{"compound": "orthorhombic AgSc₂InTe₄", "space_group": "Cmcm, orthorhombic", "method": "hybrid DFT (HSE06)", "calculated energy band gap [eV]": 0.20}
{"compound": "orthorhombic Hf₄GeN₂", "space_group": "Cmcm, orthorhombic", "method": "DFT (r2SCAN)", "calculated energy band gap [eV]": 0.00}